At the LDA level, Ga5AlN5As (space group Cm) shows a DOS within ~0.4 eV of E$_{F}$ of 0.042 states/eV per atom.

At the MGGAC level, Ca$_{2}$InGaN$_{2}$ (space group P4mm) (remark: doubtful) shows a DOS within ~0.4 eV of E$_{F}$ of 0.110 states/eV per atom.

According to vdW-DF-cx, Zr$_{3}$Sc$_{3}$Sn$_{2}$ (space group Fmmm) has a DOS within ~0.4 eV of E$_{F}$ of 1.264 states/eV per atom.

According to OFR2, orthorhombic Cu$_{2}$GeSe$_{3}$ has a DOS within ~0.4 eV of E$_{F}$ of 0.199 states/eV per atom.

At the r2SCAN+SOC level, Ti$_{2}$TaMo$_{3}$ (space group P3m1) shows a DOS within ~0.4 eV of E$_{F}$ of 0.960 states/eV per atom.

At the HSE06 level, Sr$_{2}$IrNi (space group R3m) shows a DOS within ~0.4 eV of E$_{F}$ of 0.590 states/eV per atom.

According to vdW-DF-cx, LaRuPbSi (space group P21/m) has a DOS within ~0.4 eV of E$_{F}$ of 0.458 states/eV per atom.

At the HSE06 level, a Sn substitutional on Mg in MgTi (space group P4/nmm) (1 in 18) shows a DOS within ~0.4 eV of E$_{F}$ of 0.475 states/eV per atom.

According to HSE06, CaLa$_{2}$CBi (space group P4/mmm) has a DOS within ~0.4 eV of E$_{F}$ of 0.398 states/eV per atom.

According to GGA-PBEsol, a neutral O interstitial in TiNb2Al9 (space group Fmmm) (36-atom cell) has a DOS within ~0.4 eV of E$_{F}$ of 0.318 states/eV per atom.

According to HSE06, a neutral missing Y atom in Y$_{2}$Hf$_{2}$N$_{3}$ (space group C2/m) (35-atom cell) has a DOS within ~0.4 eV of E$_{F}$ of 0.296 states/eV per atom.

According to r²SCAN, a Sb substitutional on Ga in V$_{2}$GaC (space group P6$_{3}$/mmc) (1 in 8) has a DOS within ~0.4 eV of E$_{F}$ of 0.594 states/eV per atom.

According to r²SCAN, a Zn substitutional on Ga in Y$_{2}$GaSi$_{2}$ (space group P4/mbm) (1 in 6) has a DOS within ~0.4 eV of E$_{F}$ of 0.327 states/eV per atom.

At the rVV10 level, a Sb substitutional on W (site 2 of 2) in Nb$_{2}$W$_{2}$S$_{7}$Te (space group P3m1) (1 in 6) shows a DOS within ~0.4 eV of E$_{F}$ of 0.521 states/eV per atom.

According to SOGGA11, a neutral missing Ca atom in Ca$_{2}$MnPd$_{9}$ (space group P4/mmm) (24-atom cell) has a DOS within ~0.4 eV of E$_{F}$ of 0.943 states/eV per atom, a spin polarisation in the vicinity of the Fermi level of 1.00 %, a total magnetization of the cell of 9.312 Bohr magnetons and a largest atomic spin magnetic moment of 3.940 Bohr magnetons.

At the r²SCAN level, TaMoCN (space group P-3m1) shows a DOS within ~0.4 eV of E$_{F}$ of 0.282 states/eV per atom.